At the rVV10 level, PbBi2S4 (No. 166) shows a lowest zone-centre optic mode frequency (negative when imaginary) of 30.69 cm⁻¹.
At the MACE-MPA-0 (machine-learned potential) level, Ba3SiSe2S2O (No. 8) shows an incompressibility of 32 GPa.
At the LDA (VWN) level, Ti2Mn2Ru (No. 166) shows a net spin moment of 0.8 μ_B/atom.
At the HSE06 hybrid DFT level, Ga2Al2BSb5 (No. 160) shows a formation energy from the elements of 0.0 eV atom⁻¹.
According to LAK, Ti3Zn2Ga (No. 123) has a volume per atom of 16 Å³ per atom.
At the DFT (PBEsol) level, YAgTe2 (P2/m) (remark: doubtful) shows a static k value of 20.
At the HSE06 hybrid DFT level, LaScO2 (No. 166) (pressure: 12 GPa) shows a lowest zone-centre optic mode frequency (negative when imaginary) of 140.7 cm⁻¹.
At the DFT-LDA level, Al5PBi2Sb2 (No. 160) (under biaxial strain of +1.6% in the (0001) plane) (remark: without LO-TO splitting) shows a highest phonon wavenumber at q = 0 (without LO–TO splitting) of 413 cm⁻¹.
At the r2SCAN meta-GGA level, Sn4Pb2SeTe5 (No. 156) (remark: doubtful) shows an electron effective mass m* of 0.13 mₑ.
According to r2SCAN+D3(BJ), ZnTe (No. 216) (shear strain of +4.5% between the [110] and [001] directions) has a total energy per atom referenced to zero strain of 6.214 meV/atom and a shearing stress of 1.596 GPa.
According to LAK, CuPSe (No. 62) (remark: doubtful: it includes the strain energy of another functional's geometry) has a formation energy from the elements of -0.2 eV atom⁻¹.
According to DD-RSH-CAM, SeO2 (No. 15) has a computed minimum direct energy gap of 5.348 eV.
At the r2SCAN meta-GGA level, SnGe (No. 166) (+2% equibiaxial strain in (0001), other strain components zero) shows an electronic DOS in a window of about ±0.2 eV centered on the Fermi energy of 0.147 states/eV per atom, a total energy per atom referenced to zero strain of 7.566 meV/atom and an average of the two in-plane principal stresses (tension taken as positive) of 2.149 GPa.
At the DFT (PBEsol) level, ScCd3AlO6 (No. 160) (pressure: 16 GPa) shows a volume per atom of 12 Å³ per atom.
According to MACE-MPA-0+D3(BJ) (machine-learned potential), Ag2ZnGeS3Te (No. 8) has an incompressibility of 57 GPa.
At the AM05 level, Zr2Pt2GaSb (No. 122) (remark: doubtful: it includes the strain energy of another functional's geometry) shows a formation energy from the elements of -1.0 eV atom⁻¹.
According to r2SCAN meta-GGA, Zn3CdAs4P4 (No. 1) has a hole conductivity effective mass (directional harmonic mean) of 0.242 mₑ, a largest normal-mode wavenumber at the simulation cell's Brillouin-zone center of 381.9 cm⁻¹ and a mixing energy relative to CdAsP and ZnAsP in the I212121 structure of 5.351 meV/atom.
According to HSE06 hybrid DFT, YBiO2Se (No. 63) has a computed band-gap energy of 2.3 eV.
At the HSE06 hybrid DFT level, CaZn3Se3Te (No. 160) shows a computed band-gap energy of 1.6 eV.
According to r2SCAN meta-GGA, MgPtPdSn (F-43m) has a volume per atom of 17 Å³ per atom.
At the HSE06+BSE level, HfSnO4 (No. 15) (under biaxial strain of +0.75% in the (100) plane) shows a refractive index n at 589 nm with electron-hole interaction of 2.203.
According to AM05, BaAuPb3 (No. 107) has an incompressibility of 45 GPa.
According to TM, InTe-II (+2.4% equibiaxial strain in (111), other strain components zero) has an electronic DOS in a window of about ±0.2 eV centered on the Fermi energy of 0.506 states/eV per atom, a mean magnitude of the group velocity on the Fermi surface of 9.078 10⁵ m/s, a total energy per atom referenced to zero strain of 10.09 meV/atom and an average of the two in-plane principal stresses (tension taken as positive) of 2.182 GPa.
According to r2SCAN-L, ZrRuNiSi2 (No. 119) has a volume per atom of 15 Å³ per atom.